According to GGA-PBE, hcp Rh in P63/mmc (remark: without LO-TO splitting) has a highest optical phonon frequency at Γ of 236 cm⁻¹.